1. MnPdO4 in C2/m, #12, at a temperature of 300 K: r2SCAN+U+rVV10 third-order anharmonic force in classically sampled thermal configurations as a percent of the harmonic force 13, % of heat-carrying phonon scattering from 4ph processes 4, wave-like tunneling share of κL in percent 0.00
2. BaSr2CrO5 in I4/mcm, at 300 K: r2SCAN+U third-order anharmonic force in classically sampled thermal configurations as a percent of the harmonic force 17, % of heat-carrying phonon scattering from 4ph processes 18, wave-like tunneling share of κL in percent 28
3. CaCoP2O7 in P-1, at 300 K: r2SCAN+U third-order anharmonic force in classically sampled thermal configurations as a percent of the harmonic force 13, % of heat-carrying phonon scattering from 4ph processes 15, wave-like tunneling share of κL in percent 28
4. In2AlP3 in I-4m2, #119, at a temperature of 300 K: DFT (r2SCAN) third-order anharmonic force in classically sampled thermal configurations as a percent of the harmonic force 16, % of heat-carrying phonon scattering from 4ph processes 11, wave-like tunneling share of κL in percent 0.00
5. SrCuScTe2Se in Cmcm, #63, at a temperature of 300 K: r2SCAN+rVV10 third-order anharmonic force in classically sampled thermal configurations as a percent of the harmonic force 21, % of heat-carrying phonon scattering from 4ph processes 9, wave-like tunneling share of κL in percent 8
6. LaScTe3 in Pnma, #62, at a temperature of 300 K: r2SCAN+rVV10 third-order anharmonic force in classically sampled thermal configurations as a percent of the harmonic force 19, % of heat-carrying phonon scattering from 4ph processes 15, wave-like tunneling share of κL in percent 15
7. ScWN3 in P21/m, #11, at a temperature of 300 K: DFT (r2SCAN) third-order anharmonic force in classically sampled thermal configurations as a percent of the harmonic force 13, % of heat-carrying phonon scattering from 4ph processes 6, wave-like tunneling share of κL in percent 2
8. LiSr2Fe2N3 in C2/c, at 300 K: DFT (r2SCAN) third-order anharmonic force in classically sampled thermal configurations as a percent of the harmonic force 19, % of heat-carrying phonon scattering from 4ph processes 5, wave-like tunneling share of κL in percent 4
9. Cu2InGaS4 in I-4, at 300 K: DFT (r2SCAN) third-order anharmonic force in classically sampled thermal configurations as a percent of the harmonic force 21, % of heat-carrying phonon scattering from 4ph processes 15, wave-like tunneling share of κL in percent 2
10. Li2Si2O5 in Pbcn, #60, at a temperature of 600 K: DFT (r2SCAN) third-order anharmonic force in classically sampled thermal configurations as a percent of the harmonic force 20, % of heat-carrying phonon scattering from 4ph processes 24, wave-like tunneling share of κL in percent 25
11. SrMoSbO6 in P-31c, #163, at a temperature of 600 K: r2SCAN+U third-order anharmonic force in classically sampled thermal configurations as a percent of the harmonic force 21, % of heat-carrying phonon scattering from 4ph processes 9, wave-like tunneling share of κL in percent 29
12. YCrSeO6 in P-31c, #163, at a temperature of 600 K: r2SCAN+U third-order anharmonic force in classically sampled thermal configurations as a percent of the harmonic force 17, % of heat-carrying phonon scattering from 4ph processes 7, wave-like tunneling share of κL in percent 8
13. Cu2RhF6 in Pnnm, #58, at a temperature of 300 K: DFT (r2SCAN) third-order anharmonic force in classically sampled thermal configurations as a percent of the harmonic force 22, % of heat-carrying phonon scattering from 4ph processes 13, wave-like tunneling share of κL in percent 17
14. Zr5Ge3 in P63/mcm, at 300 K: DFT (r2SCAN) third-order anharmonic force in classically sampled thermal configurations as a percent of the harmonic force 13, % of heat-carrying phonon scattering from 4ph processes 5, wave-like tunneling share of κL in percent 2
15. infinite-layer CaCuO2, at a temperature of 300 K: DFT (r2SCAN) third-order anharmonic force in classically sampled thermal configurations as a percent of the harmonic force 19, % of heat-carrying phonon scattering from 4ph processes 14, wave-like tunneling share of κL in percent 3
16. ZnNiScO4 in C2/c, #15, at a temperature of 300 K: r2SCAN+U third-order anharmonic force in classically sampled thermal configurations as a percent of the harmonic force 17, % of heat-carrying phonon scattering from 4ph processes 4, wave-like tunneling share of κL in percent 3